The (110) surface of TaRuO4 (I41md) (9.6 Å film) was studied in r2SCAN, where its electron affinity equals 6.24 eV.

A two-dimensional (2D) nanosheet of BiSBr (P21/m, No. 11) (1-layer) was studied in HSE06+D3, where its electron affinity equals 4.70 eV.

A (110)-oriented surface of SnSSe (F-43m, No. 216) (t_film = 9.4 Å) was studied in PBEsol, where its electron affinity equals 5.11 eV.

Within N12, a (11-20)-oriented surface of KCdSbCl6 (P312, No. 149) (t_film = 13.7 Å) is found to have an electron affinity of 3.23 eV.

Within vdW-DF-C09, a (010)-oriented surface of ZnSnPSb (Cc, No. 9) (t_film = 12.7 Å) is found to have an electron affinity of 4.35 eV.

A (10-11)-oriented surface of SrMg2F6 (P-31m, No. 162) (t_film = 13.6 Å) was studied in LDA, where its electron affinity equals 2.45 eV.

The (110) surface of Pb2Sn2SSe3 (P4mm) (14.9 Å film) was studied in HSE06, where its electron affinity equals 3.54 eV.

Within TASK, the (100) surface of Ca2CrN3 (P-1) (4.7 Å film) is found to have an electron affinity of 1.12 eV.